Simulation summary

cubic SmRh₃C (Pm3̄m, cubic) | r2SCAN meta-GGA | cell volume per atom: 14.6 Å³/atom